Zn15Rh (space group P-6m2) | r2SCAN | electron occupation of the 4d subshell per rhodium atom 8.9 | occupied Rh 4d band center relative to the Fermi level -2.43 eV | electron occupation of the 3d subshell per zinc atom 10 | occupied Zn 3d band center relative to the Fermi level -7.95 eV